DFT results

| crystal | space group | system | method | remark | energy of substitution [eV] |
|---|---|---|---|---|---|
| Mo$_2$IrCo | P4/mmm | substitutional Mn on the Co site, 1 in 8 | PET-OMat-S (machine-learned potential) | - | 0.1 |
| Ti$_3$C$_2$Si MAX phase | - | substitutional Sb on the Si site, 1 in 8 | HSE06 | doubtful: it includes the strain energy of another functional's geometry | 0.5 |
| Pd$_{25}$Ge$_9$ | P$\bar{3}$ | substitutional Pt on the Pd site (next to 3 Ge and 9 Pd), 1 in 25 | HSE06 | doubtful: it includes the strain energy of another functional's geometry | 0.2 |
| ZnSbI | C2/c | substitutional In on the Zn site, 1 in 10 | HSE06+D3(BJ) | doubtful | 1.3 |
| Hf$_4$ZrCu | P4/mmm | substitutional Ta on the Zr site, 1 in 4 | GGA-PBEsol | - | 0.5 |
| Co$_7$B$_3$ | P6$_3$mc | substitutional Mn on the Co site (site 1 of 3), 1 in 28 | HSE06 | doubtful: the cell isn't fully relaxed | 0.2 |
| ordered RbSbS$_{0.5}$Se$_{1.5}$ | P1 | substitutional Br on the Se site (site 2 of 3), 1 in 12 | r²SCAN | - | -0.4 |
| Nb$_2$MoO$_8$ | P1 | substitutional Sn on the Nb site (site 2 of 2), 1 in 6 | optPBE-vdW | doubtful: it includes the strain energy of another functional's geometry | 6.2 |
| Y$_3$SbO$_7$ | Cmcm | substitutional Ge on the Sb site, 1 in 4 | r²SCAN | - | 1.5 |
| AuTlS2 | P4/mbm | Ni substituting for Au, 1 in 8 | r2SCAN+rVV10 | - | -0.4 |
| TaW$_3$ | P4/mmm | substitutional Zr on the Ta site, 1 in 8 | r2SCAN+SOC | doubtful: it includes the strain energy of another functional's geometry | 0.9 |
| 1T-SnSe2 | P-3m1 | Ti substituting for Sn, 1 in 9 | HSE06 | doubtful: it includes the strain energy of another functional's geometry | -2.1 |
| GeSb$_4$STe$_6$ | P$\bar{3}$m1 | substitutional Hf on the Sb site (next to 6 Te), 1 in 12 | BLYP | doubtful: it includes the strain energy of another functional's geometry | -1.5 |
| CdI2-type silicon(IV) sulfide | - | substitutional Au on the Si site, 1 in 9 | HSE06+D3(BJ) | - | 3.6 |
| Ti$_3$Pd$_5$ | P4/mmm | substitutional Ni on the Ti site (next to 9 Pd and 5 Ti), 1 in 12 | HSE06 | - | 1.0 |
| Pt$_2$Si$_3$ | P6$_3$/mmc | substitutional Pb on the Pt site, 1 in 12 | r²SCAN | - | 4.2 |